Relaxed structures from a DFT study of Te on Si's site at the perfect 60° dislocation in Si (Fd-3m)

They can include metastable forms and reference structures, such as a clean host or a free molecule. Learned potentials proposed many of the starting structures, and made any amorphous part.

The defect in the dipole's cell (Si575Te), relaxed in r2SCAN:
576
Lattice="18.2425 -18.9558 -1.0481 21.6862 18.9558 0.6063 0 0 15.3992" pbc="T T T"
Si 23.806 -0.417 -0.174
Si 25.971 0.377 -0.173
Si 17.628 -2.761 -0.055
Si 19.834 -16.197 0.007
Si 22.114 -15.394 0.021
Si 15.477 -3.597 0.01
Si 22.107 -3.563 -0.023
Si 24.321 -2.754 0.004
Si 15.502 -15.434 0.062
Si 15.65 -13.084 0.131
Si 22.281 -13.029 0.072
Si 24.551 -12.269 0.114
Si 17.854 -12.247 0.086
Si 17.896 -9.889 0.106
Si 24.597 -9.876 0.113
Si 20.106 -9.083 0.084
Si 13.5 -6.831 0.145
Si 20.051 -6.72 0.055
Si 26.844 -6.659 0.132
Si 15.643 -5.949 0.088
Si 22.265 -5.927 0.057
Si 11.293 -3.177 0.143
Si 13.547 -9.15 0.172
Si 26.852 -9.081 0.173
Si 29.094 -5.776 0.197
Si 29.099 -3.323 0.151
Si 11.346 -9.879 0.34
Si 10.886 -0.929 0.331
Si 31.536 -2.649 0.353
Si 32.251 -0.347 0.448
Si 9.124 -6.138 0.481
Si 38.797 -0.428 0.508
Si 34.522 0.389 0.515
Si 6.906 -6.771 0.601
Si 9.136 -3.851 0.587
Si 34.971 2.723 0.725
Si 4.974 -2.737 0.753
Si 30.854 3.849 0.881
Si 33.041 6.769 0.873
Si 5.424 -0.403 0.967
Si 7.7 0.315 1.037
Si 1.139 0.421 0.97
Si 30.821 6.135 1.009
Si 8.399 2.621 1.133
Si 28.596 9.877 1.139
Si 29.069 0.834 1.161
Si 10.839 3.287 1.343
Si 10.841 5.741 1.299
Si 13.084 9.053 1.317
Si 26.388 9.169 1.304
Si 24.286 13.08 1.345
Si 17.67 5.909 1.43
Si 24.276 5.939 1.376
Si 13.091 6.63 1.361
Si 19.88 6.711 1.426
Si 26.41 6.846 1.365
Si 19.827 9.073 1.396
Si 15.337 9.855 1.373
Si 22.035 9.885 1.371
Si 15.384 12.248 1.372
Si 22.082 12.244 1.39
Si 17.653 13.016 1.41
Si 24.44 15.431 1.414
Si 15.619 2.722 1.496
Si 22.277 2.735 1.543
Si 28.784 3.074 1.496
Si 17.826 3.545 1.514
Si 24.42 3.587 1.505
Si 17.823 15.381 1.46
Si 20.101 16.19 1.471
Si 13.974 -0.459 1.676
Si 20.537 -0.418 1.733
Si 16.113 0.387 1.667
Si 22.715 0.4 1.748
Si 27.182 -0.333 1.778
Si 18.771 -15.393 1.943
Si 18.757 -3.568 1.886
Si 14.374 -2.808 1.929
Si 20.943 -2.763 1.88
Si 16.54 -16.242 1.966
Si 18.941 -13.035 2
Si 21.176 -12.232 1.997
Si 21.225 -9.867 2.009
Si 16.801 -9.097 2.037
Si 23.462 -9.081 2.028
Si 16.739 -6.744 2.014
Si 23.422 -6.703 1.993
Si 18.924 -5.928 1.972
Si 25.658 -5.895 2.035
Si 12.36 -3.905 2.048
Si 25.546 -3.515 1.96
Si 27.791 -2.64 2.019
Si 14.589 -12.264 2.064
Si 14.617 -9.926 2.094
Si 27.974 -9.927 2.116
Si 30.228 -6.633 2.144
Si 12.435 -6.187 2.122
Si 32.513 -5.892 2.245
Si 10.241 -9.159 2.303
Si 32.639 -3.508 2.285
Si 34.98 -2.77 2.346
Si 31.201 0.691 2.277
Si 10.228 -6.858 2.365
Si 35.514 -0.444 2.436
Si 5.855 -5.953 2.55
Si 8.116 -2.946 2.548
Si 37.774 0.381 2.452
Si 5.926 -3.625 2.646
Si 33.982 3.608 2.667
Si 10.84 -0.897 2.776
Si 31.775 2.922 2.767
Si 34.067 5.94 2.772
Si 2.183 -0.39 2.896
Si 4.468 0.415 2.935
Si 8.561 -0.664 2.958
Si 4.957 2.749 2.993
Si 29.725 6.838 2.979
Si 29.7 9.141 3.034
Si 7.3 3.469 3.061
Si 7.423 5.857 3.095
Si 27.56 6.061 3.241
Si 9.709 6.596 3.201
Si 11.961 9.894 3.225
Si 25.295 9.952 3.229
Si 12.147 2.622 3.324
Si 14.282 5.872 3.307
Si 16.515 6.688 3.344
Si 23.182 6.731 3.313
Si 16.475 9.066 3.308
Si 23.127 9.088 3.286
Si 18.711 9.858 3.321
Si 18.762 12.225 3.331
Si 25.332 12.278 3.256
Si 20.998 13.033 3.327
Si 25.55 2.773 3.417
Si 14.393 3.49 3.386
Si 27.621 3.735 3.405
Si 20.999 5.916 3.356
Si 21.174 15.392 3.385
Si 23.414 16.231 3.368
Si 12.687 0.303 3.504
Si 18.983 2.744 3.462
Si 21.162 3.558 3.452
Si 17.221 -0.426 3.634
Si 19.385 0.399 3.629
Si 23.923 -0.405 3.692
Si 26.094 0.47 3.701
Si 22.111 -3.559 3.825
Si 17.635 -2.768 3.801
Si 19.835 -16.193 3.857
Si 15.485 -15.434 3.897
Si 22.111 -15.386 3.87
Si 22.28 -13.023 3.92
Si 17.852 -12.249 3.934
Si 20.106 -9.083 3.932
Si 20.052 -6.719 3.902
Si 15.641 -5.956 3.944
Si 22.266 -5.925 3.905
Si 15.487 -3.602 3.855
Si 11.215 -2.997 3.857
Si 24.329 -2.75 3.852
Si 15.644 -13.08 3.969
Si 24.55 -12.264 3.961
Si 17.895 -9.89 3.955
Si 24.597 -9.874 3.962
Si 26.851 -9.082 4.023
Si 13.512 -6.872 4.049
Si 26.842 -6.659 3.981
Si 29.092 -5.776 4.041
Si 29.087 -3.33 3.998
Si 13.549 -9.182 4.052
Si 11.342 -9.905 4.195
Si 31.506 -2.656 4.193
Si 32.081 -0.324 4.222
Si 9.133 -6.092 4.318
Si 34.42 0.399 4.324
Si 6.917 -6.747 4.442
Si 9.128 -3.793 4.412
Si 38.809 -0.434 4.363
Si 4.999 -2.738 4.62
Si 34.945 2.724 4.56
Si 33.027 6.742 4.733
Si 1.128 0.428 4.814
Si 30.811 3.781 4.768
Si 5.525 -0.414 4.857
Si 30.813 6.08 4.86
Si 7.87 0.293 4.975
Si 8.431 2.628 4.994
Si 28.597 9.9 4.981
Si 26.418 6.865 5.128
Si 26.391 9.178 5.121
Si 10.854 3.295 5.202
Si 10.846 5.743 5.154
Si 24.293 5.943 5.23
Si 13.095 6.63 5.213
Si 13.085 9.053 5.17
Si 19.827 9.072 5.247
Si 15.337 9.853 5.225
Si 22.038 9.883 5.22
Si 15.386 12.243 5.225
Si 22.085 12.244 5.241
Si 24.292 13.077 5.206
Si 15.608 2.722 5.345
Si 28.731 2.975 5.331
Si 24.443 3.589 5.327
Si 17.669 5.905 5.282
Si 19.881 6.708 5.279
Si 17.654 13.011 5.26
Si 17.826 15.373 5.311
Si 24.456 15.431 5.278
Si 20.101 16.187 5.32
Si 22.297 2.748 5.382
Si 17.822 3.539 5.367
Si 13.842 -0.503 5.499
Si 16.009 0.375 5.502
Si 20.551 -0.418 5.563
Si 22.715 0.406 5.558
Si 18.762 -3.572 5.739
Si 20.946 -2.763 5.728
Si 27.252 -0.334 5.694
Si 16.529 -16.237 5.805
Si 18.765 -15.397 5.791
Si 21.174 -12.235 5.848
Si 23.419 -6.707 5.845
Si 18.932 -5.929 5.823
Si 12.288 -3.736 5.811
Si 25.543 -3.516 5.809
Si 14.377 -2.811 5.766
Si 18.936 -13.038 5.851
Si 14.607 -12.277 5.919
Si 21.222 -9.869 5.859
Si 16.807 -9.095 5.887
Si 23.461 -9.084 5.878
Si 16.748 -6.74 5.864
Si 12.386 -6.062 5.938
Si 25.654 -5.898 5.885
Si 27.791 -2.652 5.873
Si 14.635 -9.951 5.953
Si 27.975 -9.924 5.967
Si 30.228 -6.625 5.993
Si 10.243 -9.142 6.142
Si 32.512 -5.882 6.091
Si 32.639 -3.493 6.125
Si 10.219 -6.839 6.204
Si 34.978 -2.763 6.187
Si 35.474 -0.431 6.246
Si 31.382 0.646 6.228
Si 37.756 0.386 6.282
Si 5.873 -5.948 6.404
Si 8.177 -2.946 6.421
Si 29.102 0.869 6.409
Si 5.97 -3.617 6.51
Si 34.019 3.616 6.53
Si 31.831 2.929 6.628
Si 34.087 5.944 6.625
Si 2.163 -0.386 6.725
Si 4.428 0.427 6.745
Si 4.956 2.754 6.835
Si 29.711 6.854 6.807
Si 8.762 -0.721 6.916
Si 7.299 3.483 6.901
Si 7.421 5.868 6.941
Si 29.703 9.154 6.87
Si 27.506 6.178 7.049
Si 9.709 6.602 7.05
Si 27.567 3.895 7.122
Si 23.134 9.091 7.136
Si 11.96 9.898 7.076
Si 25.316 9.924 7.076
Si 25.351 12.261 7.108
Si 12.149 2.591 7.183
Si 14.389 3.48 7.24
Si 14.28 5.864 7.16
Si 21.01 5.917 7.206
Si 16.513 6.683 7.194
Si 23.192 6.739 7.158
Si 16.473 9.062 7.157
Si 18.708 9.856 7.171
Si 18.759 12.222 7.182
Si 20.994 13.03 7.174
Si 21.166 15.389 7.233
Si 23.399 16.236 7.21
Si 18.995 2.745 7.31
Si 25.559 2.789 7.251
Si 21.178 3.557 7.296
Si 17.222 -0.42 7.45
Si 12.75 0.277 7.428
Si 23.824 -0.406 7.525
Si 19.399 0.399 7.459
Si 25.963 0.44 7.516
Si 17.628 -2.761 7.644
Si 19.834 -16.196 7.706
Si 22.114 -15.394 7.721
Si 15.477 -3.596 7.709
Si 22.109 -3.561 7.675
Si 24.318 -2.743 7.697
Si 15.508 -15.434 7.758
Si 15.652 -13.084 7.829
Si 22.281 -13.029 7.771
Si 24.551 -12.268 7.814
Si 17.855 -12.247 7.786
Si 17.897 -9.889 7.806
Si 24.597 -9.875 7.813
Si 20.107 -9.083 7.784
Si 13.501 -6.831 7.844
Si 20.052 -6.72 7.754
Si 26.844 -6.655 7.831
Si 15.643 -5.949 7.788
Si 22.264 -5.925 7.756
Si 29.098 -3.314 7.85
Si 11.293 -3.177 7.843
Si 13.547 -9.149 7.871
Si 26.852 -9.078 7.873
Si 29.094 -5.769 7.894
Si 11.347 -9.88 8.036
Si 10.886 -0.929 8.03
Si 31.537 -2.645 8.051
Si 32.244 -0.341 8.143
Si 9.124 -6.138 8.179
Si 38.797 -0.428 8.208
Si 34.517 0.388 8.213
Si 6.907 -6.773 8.299
Si 9.137 -3.852 8.287
Si 34.979 2.721 8.416
Si 4.974 -2.737 8.452
Si 30.809 3.845 8.582
Si 33.039 6.77 8.571
Si 5.425 -0.402 8.666
Si 7.701 0.314 8.737
Si 1.14 0.421 8.67
Si 30.824 6.13 8.685
Si 8.399 2.621 8.834
Si 28.594 9.876 8.831
Si 29.055 0.906 8.857
Si 28.654 3.158 9.009
Si 10.839 3.287 9.043
Si 10.841 5.74 8.999
Si 26.426 6.834 9.017
Si 13.084 9.053 9.018
Si 26.392 9.152 8.995
Si 24.287 13.081 9.04
Si 17.673 5.91 9.129
Si 24.289 5.943 9.082
Si 13.092 6.629 9.062
Si 19.883 6.713 9.122
Si 19.828 9.075 9.094
Si 15.337 9.855 9.073
Si 22.037 9.886 9.065
Si 15.385 12.248 9.072
Si 22.083 12.244 9.088
Si 17.654 13.016 9.109
Si 24.44 15.432 9.113
Si 15.62 2.723 9.196
Si 22.305 2.747 9.235
Si 17.828 3.546 9.212
Si 24.451 3.592 9.164
Si 17.823 15.382 9.159
Si 20.102 16.19 9.171
Si 13.974 -0.458 9.376
Si 20.542 -0.413 9.433
Si 16.114 0.387 9.366
Si 22.719 0.407 9.441
Si 27.19 -0.3 9.459
Si 18.771 -15.393 9.643
Si 18.758 -3.567 9.585
Si 14.375 -2.808 9.629
Si 20.944 -2.76 9.578
Si 16.54 -16.242 9.666
Si 18.941 -13.035 9.7
Si 21.177 -12.232 9.697
Si 21.226 -9.866 9.709
Si 16.802 -9.096 9.736
Si 23.462 -9.078 9.727
Si 16.74 -6.743 9.713
Si 23.423 -6.699 9.692
Si 18.925 -5.926 9.671
Si 25.658 -5.886 9.732
Si 12.361 -3.904 9.747
Si 25.547 -3.501 9.654
Si 27.788 -2.615 9.71
Si 14.592 -12.262 9.763
Si 14.619 -9.925 9.792
Si 27.974 -9.926 9.816
Si 30.228 -6.629 9.842
Si 12.435 -6.187 9.821
Si 32.513 -5.89 9.945
Si 10.242 -9.158 9.999
Si 32.638 -3.506 9.982
Si 34.979 -2.769 10.045
Si 31.184 0.699 9.964
Si 10.229 -6.858 10.063
Si 35.514 -0.443 10.132
Si 5.856 -5.952 10.246
Si 8.116 -2.946 10.247
Si 37.774 0.38 10.152
Si 5.926 -3.624 10.345
Si 31.797 2.922 10.422
Si 33.996 3.608 10.357
Si 10.84 -0.896 10.476
Si 34.072 5.939 10.465
Si 2.183 -0.39 10.596
Si 4.468 0.415 10.635
Si 8.561 -0.664 10.658
Si 4.957 2.749 10.693
Si 29.725 6.84 10.652
Si 29.7 9.142 10.726
Si 7.3 3.469 10.761
Si 7.423 5.857 10.795
Si 27.557 6.072 10.916
Si 9.709 6.596 10.9
Si 11.96 9.896 10.924
Si 25.294 9.957 10.907
Si 12.147 2.622 11.023
Si 27.619 3.748 11.011
Si 14.283 5.872 11.007
Si 16.516 6.689 11.042
Si 23.18 6.741 11.001
Si 16.476 9.067 11.007
Si 23.126 9.095 10.984
Si 18.711 9.859 11.019
Si 18.762 12.226 11.031
Si 25.332 12.281 10.952
Si 20.999 13.033 11.024
Si 25.549 2.786 11.101
Si 14.394 3.49 11.085
Si 21.166 3.566 11.134
Si 20.999 5.922 11.054
Si 21.174 15.392 11.085
Si 23.414 16.23 11.067
Si 12.687 0.304 11.203
Si 18.987 2.747 11.158
Si 17.223 -0.424 11.334
Si 19.388 0.402 11.327
Si 23.928 -0.394 11.388
Si 26.097 0.482 11.389
Si 22.112 -3.554 11.524
Si 17.636 -2.766 11.5
Si 19.834 -16.193 11.558
Si 15.488 -15.435 11.599
Si 22.111 -15.386 11.57
Si 22.28 -13.023 11.62
Si 17.853 -12.249 11.634
Si 20.107 -9.081 11.632
Si 20.053 -6.717 11.601
Si 15.642 -5.956 11.643
Si 22.267 -5.921 11.604
Si 15.488 -3.601 11.554
Si 11.216 -2.997 11.557
Si 24.329 -2.742 11.55
Si 15.644 -13.08 11.669
Si 24.55 -12.263 11.661
Si 17.896 -9.889 11.654
Si 24.597 -9.873 11.661
Si 26.85 -9.079 11.721
Si 13.512 -6.872 11.748
Si 26.841 -6.654 11.678
Si 29.091 -5.77 11.738
Si 29.085 -3.32 11.689
Si 13.549 -9.184 11.75
Si 11.342 -9.906 11.89
Si 31.504 -2.654 11.89
Si 32.079 -0.32 11.903
Si 9.134 -6.091 12.015
Si 34.42 0.4 12.021
Si 6.917 -6.744 12.14
Si 9.128 -3.792 12.111
Si 38.809 -0.434 12.063
Si 4.999 -2.738 12.319
Si 34.949 2.723 12.254
Si 30.87 3.778 12.436
Si 33.03 6.738 12.429
Si 1.128 0.427 12.515
Si 30.809 6.081 12.531
Si 5.525 -0.415 12.557
Si 7.87 0.293 12.675
Si 8.432 2.628 12.694
Si 28.6 9.902 12.673
Si 28.823 2.815 12.798
Si 26.395 6.893 12.776
Si 26.384 9.206 12.813
Si 10.854 3.295 12.901
Si 10.847 5.744 12.853
Si 24.277 5.958 12.93
Si 13.095 6.631 12.912
Si 13.085 9.054 12.868
Si 19.826 9.074 12.946
Si 15.338 9.854 12.924
Si 22.036 9.886 12.918
Si 15.386 12.244 12.924
Si 22.084 12.246 12.941
Si 24.292 13.076 12.904
Si 15.609 2.723 13.043
Si 24.414 3.605 12.987
Si 17.668 5.907 12.981
Si 19.878 6.711 12.975
Si 17.654 13.011 12.96
Si 17.825 15.374 13.01
Si 24.455 15.431 12.978
Si 20.101 16.186 13.02
Si 22.275 2.749 13.073
Si 17.824 3.541 13.063
Si 13.842 -0.503 13.199
Si 16.01 0.376 13.201
Si 20.552 -0.414 13.263
Si 22.717 0.412 13.254
Si 18.763 -3.569 13.439
Si 20.948 -2.761 13.428
Si 27.243 -0.351 13.378
Si 16.527 -16.237 13.509
Si 18.764 -15.396 13.492
Si 21.174 -12.235 13.548
Si 23.419 -6.706 13.544
Si 18.933 -5.928 13.522
Si 12.289 -3.735 13.51
Si 25.54 -3.517 13.507
Si 14.377 -2.811 13.466
Si 18.937 -13.038 13.551
Si 14.606 -12.278 13.619
Si 21.222 -9.868 13.558
Si 16.806 -9.095 13.587
Si 23.46 -9.084 13.578
Si 16.748 -6.74 13.564
Si 12.389 -6.06 13.637
Si 25.653 -5.898 13.585
Si 27.79 -2.662 13.574
Si 14.634 -9.952 13.653
Si 27.975 -9.922 13.665
Si 30.227 -6.623 13.69
Si 10.254 -9.135 13.84
Si 32.511 -5.88 13.79
Si 32.638 -3.491 13.823
Si 10.22 -6.833 13.903
Si 34.978 -2.762 13.887
Si 35.474 -0.431 13.944
Si 31.397 0.63 13.924
Si 37.755 0.385 13.982
Si 5.873 -5.948 14.104
Si 8.177 -2.946 14.121
Si 29.112 0.82 14.11
Si 5.97 -3.617 14.21
Si 34.026 3.614 14.228
Si 31.837 2.915 14.32
Si 34.084 5.942 14.324
Si 2.163 -0.386 14.426
Si 4.429 0.427 14.445
Si 4.957 2.754 14.535
Si 29.766 6.873 14.501
Si 8.762 -0.721 14.615
Si 7.3 3.484 14.601
Si 7.422 5.869 14.64
Si 29.708 9.179 14.57
Si 27.509 6.433 14.743
Si 9.709 6.603 14.749
Te 27.565 3.895 14.805
Si 23.129 9.098 14.837
Si 11.96 9.9 14.774
Si 25.311 9.928 14.778
Si 25.35 12.266 14.81
Si 12.149 2.591 14.882
Si 14.39 3.48 14.938
Si 14.279 5.864 14.859
Si 21.001 5.918 14.905
Si 16.512 6.684 14.893
Si 23.18 6.745 14.858
Si 16.473 9.062 14.857
Si 18.708 9.856 14.871
Si 18.759 12.222 14.882
Si 20.993 13.03 14.875
Si 21.166 15.389 14.934
Si 23.399 16.235 14.91
Si 18.989 2.745 15.01
Si 25.333 2.66 14.951
Si 21.171 3.56 14.996
Si 17.221 -0.419 15.15
Si 12.75 0.277 15.128
Si 19.399 0.4 15.159
